With SevenNet-l3i5 (machine-learned potential), we obtain for monoclinic HfRu2IrO8 (P2/m) a lowest Γ-point phonon frequency excluding acoustic modes (imaginary reported as negative) of 80.23 cm^-1.
With r2SCAN, we obtain for hexagonal hafnium nitride (P63/mmc) a lowest Γ-point phonon frequency excluding acoustic modes (imaginary reported as negative) of 127.0 cm^-1.
With vdW-DF-cx, we obtain for trigonal MgCoO2 (P3m1) (remark: not the ground state) a lowest Γ-point phonon frequency excluding acoustic modes (imaginary reported as negative) of 119.0 cm^-1.
With MACE-MPA-0 (machine-learned potential), we obtain for Ba2TiPbO6 (P4/mmm) a lowest Γ-point phonon frequency excluding acoustic modes (imaginary reported as negative) of -330.9 cm^-1.
With SevenNet-0+D3(BJ) (machine-learned potential), we obtain for Sb2Te3 (R-3m) (+2% biaxial strain in the (0001) plane) a lowest Γ-point phonon frequency excluding acoustic modes (imaginary reported as negative) of 44.96 cm^-1.
With PBE, we obtain for tetragonal SnPbS2 (P4/mmm) (+4.5% shear strain between [110] and [001]) a lowest Γ-point phonon frequency excluding acoustic modes (imaginary reported as negative) of -96.56 cm^-1.
Calculations on cubic Ni3HgO4 (Pm-3n) with PBE yield a lowest Γ-point phonon frequency excluding acoustic modes (imaginary reported as negative) of 105.5 cm^-1.
Calculations on monoclinic Y2ScInN4 (P2/m) with PBEsol yield a lowest Γ-point phonon frequency excluding acoustic modes (imaginary reported as negative) of 103.0 cm^-1.
With PBEsol, we obtain for InGaAlAs3 (P3m1) (on the lattice of InGaAlP3) a lowest Γ-point phonon frequency excluding acoustic modes (imaginary reported as negative) of 29.76 cm^-1.
With RPBE, we obtain for alpha-nickel(II) sulfide (-1% biaxial strain in the (0001) plane) a lowest Γ-point phonon frequency excluding acoustic modes (imaginary reported as negative) of 94.81 cm^-1.
With MACE-MPA-0 (machine-learned potential), we obtain for trigonal Cd3MgZn2O6 (P31m) (-0.5% uniaxial strain along [11-20]) a lowest Γ-point phonon frequency excluding acoustic modes (imaginary reported as negative) of 71.02 cm^-1.
With PBEsol, we obtain for trigonal lanthanum lutetium oxide (P3m1) a lowest Γ-point phonon frequency excluding acoustic modes (imaginary reported as negative) of 99.62 cm^-1, an average high-frequency dielectric constant of 4.779, a mean long-wavelength refractive index of 2.186 and a birefringence (ne − no) of -0.034.
With PBE+D3, we obtain for a two-dimensional crystal of gallium(II) sulfide (on the lattice of GaSe) a lowest Γ-point phonon frequency excluding acoustic modes (imaginary reported as negative) of 68.36 cm^-1.
With PET-OMAD-S (machine-learned potential), we obtain for cubic sodium oxide (Pn-3m) a lowest Γ-point phonon frequency excluding acoustic modes (imaginary reported as negative) of 13.75 cm^-1.
Calculations on tetragonal TiRu2Al (P4/mmm) (+1% uniaxial strain along [001]) with PBEsol yield a lowest Γ-point phonon frequency excluding acoustic modes (imaginary reported as negative) of 157.4 cm^-1.
With LDA, we obtain for D022 niobium trialuminide a lowest Γ-point phonon frequency excluding acoustic modes (imaginary reported as negative) of 173.0 cm^-1.
With MACE-MPA-0 (machine-learned potential), we obtain for orthorhombic Be3HgO4 (Amm2) a lowest Γ-point phonon frequency excluding acoustic modes (imaginary reported as negative) of -157.1 cm^-1.
With r2SCAN, we obtain for hexagonal Ge3Sb4 (P63/m) a lowest Γ-point phonon frequency excluding acoustic modes (imaginary reported as negative) of -77.82 cm^-1.
Calculations on tetragonal Re2Al (I4/mmm) with PBE yield a lowest Γ-point phonon frequency excluding acoustic modes (imaginary reported as negative) of 203.3 cm^-1.
Calculations on trigonal Ta2CrC3 (P-3m1) with PET-OMat-S (machine-learned potential) yield a lowest Γ-point phonon frequency excluding acoustic modes (imaginary reported as negative) of 87.66 cm^-1.
With r2SCAN, we obtain for wurtzite indium nitride (P63mc) (+1.5% uniaxial strain along [1-100]) a lowest Γ-point phonon frequency excluding acoustic modes (imaginary reported as negative) of 86.78 cm^-1.
With LDA, we obtain for trigonal Sn4S5Se3 (P3m1) a lowest Γ-point phonon frequency excluding acoustic modes (imaginary reported as negative) of 19.68 cm^-1.
With MACE-MPA-0 (machine-learned potential), we obtain for hexagonal ZnIn2GeO6 (P-6m2) a lowest Γ-point phonon frequency excluding acoustic modes (imaginary reported as negative) of 59.18 cm^-1.
With PET-MAD-S 1.6 (machine-learned potential), we obtain for Ta3C2 (P63/mmc) a lowest Γ-point phonon frequency excluding acoustic modes (imaginary reported as negative) of -75.71 cm^-1.